{"compound": "the transition state of the gas-phase silylation SiH2I2 + Si2Cl6 → SiH2ISiCl3 + SiCl3I", "system": "singlet path", "method": "ωB97X-D3(BJ)", "breaking silicon–iodine bond distance [Å]": 2.55, "breaking-bond Si-I MBO": 0.79, "length of the breaking Si–Si bond [Å]": 3.26, "MBO(Si–Si) for the bond being broken": 0.24, "d(Si–Si) of the forming bond [Å]": 3.12, "Mayer bond order (MBO) of the Si–Si bond being formed": 0.28}